clean Si0.75Ge0.25(001)-(2×1) strained to Si (−1.0%), reaction Si2H6(g) → Si2H5* + H* (dissociative adsorption) at the two atoms of one dimer (bare Si and bare Si), 2.36 nm² cell
functional: r²SCAN+rVV10
remark: one random arrangement of the alloy
TS distance between the two Si atoms that become bonded: 2.90 angstrom
d(H–Si) at the TS (bond formed): 1.62 angstrom
transition-state interatomic distance of the Si–H bond broken in the reaction: 1.69 angstrom
lower-bound estimate of the transition structure's imaginary frequency: 139 cm⁻¹

InGaZnO4 in the amorphous state, Ga atom (bonded to 4 O; 2.75 Å from the defect) at an O vacancy holding one H (charge +1; as H on metal; the missing O was bonded to 1 In, 1 Ga and 1 Zn; nearest metals Zn at 2.0 Å, Ga at 2.0 Å, In at 2.5 Å, Ga at 2.7 Å and Ga at 3.1 Å)
functional: r²SCAN
remark: such values missed their lab check; a learned potential made the glass
quadrupole interaction constant C_Q of the ⁷¹Ga nucleus: -17.2 MHz
EFG asymmetry parameter η: 0.49

bare Cu(111), inhibitor layer of ethanethiol (bound by EtSH → C2H5S* + ½ H2), 1.48 nm² cell
functional: RPBE//r²SCAN+rVV10
remark: r2SCAN+rVV10 missed its lab check on layers' densities and losses
reaction energy per molecule for raising the grafting density from 4 to 4.7 nm⁻²: -0.14 eV
reaction energy per molecule for raising the grafting density from 4.7 to 5.4 nm⁻²: -0.02 eV
reaction energy per molecule for raising the grafting density from 5.4 to 6.1 nm⁻²: 0.12 eV
reaction energy per molecule for raising the grafting density from 6.1 to 6.7 nm⁻²: 2.82 eV

clean tungsten (110) surface, reaction ZrCp(NMe2)3 → Zr(C5H5)(NMe2)2* + NMe2* (ZrCp(NMe2)3 = (cyclopentadienyl)tris(dimethylamido)zirconium), 1.13 nm² cell, gas at 10 Pa
functional: transition-state theory on rev-vdW-DF2//r²SCAN+rVV10
remark: this method missed its lab check on sticking probabilities; crowded by its periodic images; the adsorbed molecule has a nearly broken bond; with estimated vibrations
log10 of the first-order rate constant for reaction of the adsorbed species, in s⁻¹, at 250 °C: 1.0

the reaction TiCl3* → TiCl2* + Cl* on Si-terminated C54-TiSi2(111) precovered with 13.2 Si per nm², 1.36 nm² cell
functional: optB88-vdW//rev-vdW-DF2
remark: this method puts whole depositions too far uphill; the surface itself rearranges; an adsorbed state may be short-lived; the search may have missed a lower arrangement of the layer
ΔE of reaction with adsorbates at infinite separation: -0.15 eV

NH2⁻ formation from ZnCl(NH2) by gas-phase DEA with loss of neutral ZnCl
functional: r²SCAN-D4//ωB97X-D3(BJ)
remark: not checked against measurements
0 K thermochemical limit for the reaction: 2.80 eV

O vacancy holding two H in amorphous Ga2O3, mean over sites
functional: HSE06 (relaxed in HSE06) + transition-state theory with r²SCAN prefactors
remark: a learned potential made the glass; not checked against measurements
log10 of the lowest-barrier hop rate per second, two H on metals → one H on metal + hydroxyl, charge 0, 100 °C: -4.2
log10 of the lowest-barrier hop rate per second, two H on metals → one H on metal + hydroxyl, charge 0, 250 °C: 0.8
log10 of the lowest-barrier hop rate per second, two H on metals → one H on metal + hydroxyl, charge 0, 400 °C: 3.6

clean (0001) surface of ruthenium, one impact of a neutral 25 eV Cl atom, incident along the normal, aimed at a point 0.1 Å from the highest Ru atom, on a line that passes 0.10 Å from Ru at the top and 1.48 Å from Ru 2.0 Å below the top, slab at 0 K, at the moment of the greatest force on the projectile
functional: r²SCAN+rVV10 on r²SCAN geometries
remark: not checked against measurements; one trajectory, not a mean
potential energy U, with U = 0 for the slab at rest and the projectile infinitely far away: 18.23 eV